DFT results

crystal  system  functional  shortest F-Ru bond length between adsorbate and surface [Å]
F2 adsorbed on Ru(0001), with a quarter layer of O in hcp hollows (2×2)  coverage 0.99 per nm², reacted: split into 2 × F (on Ru), 1 F-F bond opened  RPBE  1.95